Calculated properties

We ran HSE06 on Li5VOF5 in P4/mmm, #123 and found that its maximum magnetic moment on an individual atom is 2.16 μB, its magnetisation μ0M is 0.00 T and its energy of the lowest non-ferromagnetic order relative to the ferromagnetic state is -223 meV per magnetic atom.
We ran HSE06 on LuScW2N6 in Pc, #7 and found that its theoretical lowest direct bandgap is 2.16 eV and its theoretical band gap with SOC is 2.13 eV.
When YAl2Ge2 in P-3m1, #164 (element: Ge) is calculated with PBEsol, harmonic, the lowest Γ-point optical phonon frequency (PBEsol, negative if imaginary) is 112 cm^-1, the ω_max(Γ) (PBEsol, no NAC) is 304 cm^-1, the min ωph(q) over cell-doubling q (PBEsol, < 0 if imaginary) is 66 cm^-1, the PBEsol frequency of the most unstable phonon mode (negative, or 0 if no mode is unstable) is 0 cm^-1, the highest phonon frequency calculated with PBEsol is 315 cm^-1 and the ⟨ωph⟩ from PBEsol is 191 cm^-1.
We ran r²SCAN+rVV10 on Ag2ZnTeI2 in P6_3mc, #186 and found that its density is 5.74 g/cm3, its E_compound − E_competing phases is 49 meV atom⁻¹ and its cohesive energy of the solid is 2.57 eV atom⁻¹.